Calculations on the etch step (*Ge)(*Si)(*SiH)SiF + HF(g) → (*Ge)(*SiH)SiF2 + *SiH (HF breaking the Si-Si back bond; Ge in place of one of the site's Si neighbours) on (2×1) Si(100) with H on every dimer atom, one each (1.18 nm² slab cell) with transition-state theory on ωB97M-V//r2SCAN+rVV10 with a CCSD(T) cluster correction (remark: r2SCAN+rVV10 missed its lab check on barriers) yield a log10 of the rate of passing over the activation barrier in s⁻¹ per available site, gas reactant at 1 Torr, 25 °C of -22.3, a log10 of the rate of passing over the activation barrier in s⁻¹ per available site, gas reactant at 1 Torr, 250 °C of -11.4, a log10 of the rate of passing over the activation barrier in s⁻¹ per available site, gas reactant at 1 Torr, 600 °C of -5.5, a base-10 logarithm of the forward rate constant in s⁻¹ at 25 °C, with the adsorbed state as the initial state of -17.9, a base-10 logarithm of the forward rate constant in s⁻¹ at 250 °C, with the adsorbed state as the initial state of -4.9 and a base-10 logarithm of the forward rate constant in s⁻¹ at 600 °C, with the adsorbed state as the initial state of 2.0.